DFT results

At the r2SCAN+rVV10 level, sulphotsumoite (Bi3Te2S) shows a total magnetic moment per atom of 0.00 μ_B/atom.
According to r2SCAN+rVV10, RbMo2SbO8 [C2/c] has a total magnetic moment per atom of 0.00 μ_B/atom.
According to r2SCAN, Na2PdCl4 [P4/m] has a total magnetic moment per atom of 0.00 μ_B/atom.
At the r2SCAN level, rhabdophane-type LaPO4 shows a total magnetic moment per atom of 0.00 μ_B/atom.
At the r2SCAN+rVV10 level, TiGePo [I4/mmm] shows a total magnetic moment per atom of 0.00 μ_B/atom.
At the r2SCAN level, Li2BaPt2 [P4/mmm] shows a total magnetic moment per atom of 0.00 μ_B/atom.
According to r2SCAN+U, 3R-AgCrO2 has a total magnetic moment per atom of 0.00 μ_B/atom.
At the r2SCAN+rVV10 level, Cs2LiAlBr6 [Fm-3m] shows a total magnetic moment per atom of 0.00 μ_B/atom.